Simulation summary

## FeMg₂BaH₈ (P3̄m1)
r2SCAN results
maximum polar LO phonon wavenumber: 1837 cm⁻¹

## TiP₂S₆ (Fdd2)
r2SCAN results
elastic stiffness C44: 13.9 GPa
elastic stiffness C55: 1.7 GPa
elastic stiffness C66: 10.2 GPa